{"compound": "the gas-phase dissociative ionization e⁻ + Be(OH)2 → Be(OH)⁺ + OH + 2 e⁻", "method": "ωB97M-V//ωB97X-D3(BJ)", "remark": "not checked against measurements", "thermochemical threshold Eth(0 K) [eV]": 14.03}